Calculated properties

Q: What does PET-MAD-S 1.6+D3(BJ) (machine-learned potential) give for C2H4As4 in Cc?
A: The ΔE_f is 0.1 eV atom⁻¹.

Q: What does GGA-PBEsol give for Mo4Ti5 in P-3m1 (-1.2% biaxial strain in the (10-10) plane)?
A: The DOS near E_F (about ±0.2 eV) is 1.192 states/eV per atom, the strain energy E_s is 2.613 meV per atom and the direction-averaged in-plane stress σ_ip (positive for tension) is -2.530 GPa.